First-principles data

* Mg2ZnIn (space group Pmmm): r²SCAN average Mg Bader charge 1.47 e, average Zn Bader charge -1.48 e, average In Bader charge -1.45 e
* cubic Ba3InO (space group No. 221): r2SCAN+rVV10 average Ba Bader charge 1.14 e, average In Bader charge -1.92 e, average O Bader charge -1.49 e
* trigonal WO3N2H4 (space group No. 154): r2SCAN+U+rVV10 average W Bader charge 3.07 e, average O Bader charge -1.08 e, average N Bader charge -0.83 e, average H Bader charge 0.46 e
* monoclinic SbPF6 (space group No. 6): r2SCAN+rVV10 average Sb Bader charge 2.25 e, average P Bader charge 2.47 e, average F Bader charge -0.79 e
* Sr2Ir4Sn3Ge (space group P-4m2): r²SCAN average Sr Bader charge 1.43 e, average Ir Bader charge -1.19 e, average Sn Bader charge 0.54 e, average Ge Bader charge 0.25 e
* orthorhombic BaRh3GeB (space group No. 63): r²SCAN average Ba Bader charge 1.21 e, average Rh Bader charge -0.48 e, average Ge Bader charge 0.10 e, average B Bader charge 0.14 e
* monoclinic NaGaUO5 (space group No. 15): r²SCAN average Na Bader charge 0.91 e, average Ga Bader charge 1.96 e, average U Bader charge 3.05 e, average O Bader charge -1.18 e
* monoclinic HfZr2NbN4 (space group No. 10): r²SCAN average Hf Bader charge 2.14 e, average Zr Bader charge 1.98 e, average Nb Bader charge 1.69 e, average N Bader charge -1.95 e
* Na6PdF12 (space group P-1): r²SCAN average Na Bader charge 0.91 e, average Pd Bader charge 1.89 e, average F Bader charge -0.61 e
* orthorhombic Fe2CoSnC (space group No. 65): r²SCAN average Fe Bader charge 0.51 e, average Co Bader charge 0.14 e, average Sn Bader charge 0.17 e, average C Bader charge -1.32 e
* orthorhombic CuNiPt2O6 (space group No. 65): r2SCAN+U average Cu Bader charge 1.25 e, average Ni Bader charge 1.09 e, average Pt Bader charge 1.64 e, average O Bader charge -0.94 e
* hexagonal Yb3Ni13B2 (space group No. 191): r²SCAN average Yb Bader charge 1.47 e, average Ni Bader charge -0.29 e, average B Bader charge -0.30 e
* monoclinic Cs4AgAuP2 (space group No. 12): r2SCAN+rVV10 average Cs Bader charge 0.70 e, average Ag Bader charge -0.15 e, average Au Bader charge -0.53 e, average P Bader charge -1.07 e
* tetragonal CaPd4Cu2 (space group No. 139): r²SCAN average Ca Bader charge 1.38 e, average Pd Bader charge -0.42 e, average Cu Bader charge 0.14 e
* orthorhombic Ca2AlSi3 (space group No. 44): r²SCAN average Ca Bader charge 1.35 e, average Al Bader charge 1.17 e, average Si Bader charge -1.29 e
* cubic Er4Ir7Ge6 (space group No. 229): r²SCAN average Er Bader charge 1.73 e, average Ir Bader charge -0.98 e, average Ge Bader charge -0.01 e
* triclinic ordered TcSe0.5S1.5 (space group No. 2): r2SCAN+rVV10 average Tc Bader charge 0.97 e, average Se Bader charge -0.39 e, average S Bader charge -0.51 e
* orthorhombic LaMgIrIn3 (space group No. 51): r²SCAN average La Bader charge 1.40 e, average Mg Bader charge 1.54 e, average Ir Bader charge -2.03 e, average In Bader charge -0.30 e
* monoclinic CaSn2F6 (space group No. 15): r²SCAN average Ca Bader charge 1.71 e, average Sn Bader charge 1.56 e, average F Bader charge -0.80 e
* orthorhombic V3MnRh4 (space group No. 26): r²SCAN average V Bader charge 1.12 e, average Mn Bader charge 0.65 e, average Rh Bader charge -1.00 e
* YMg6Cu6 (space group Immm): r²SCAN average Y Bader charge 1.42 e, average Mg Bader charge 1.39 e, average Cu Bader charge -1.62 e
* AuInS2 (space group Pnma): r2SCAN+rVV10 average Au Bader charge 0.15 e, average In Bader charge 1.39 e, average S Bader charge -0.77 e
* tetragonal Hf2Pd9Sb (space group No. 123): r²SCAN average Hf Bader charge 1.85 e, average Pd Bader charge -0.47 e, average Sb Bader charge 0.51 e
* hexagonal Nb4C3S (space group No. 194): r²SCAN average Nb Bader charge 1.70 e, average C Bader charge -1.85 e, average S Bader charge -1.25 e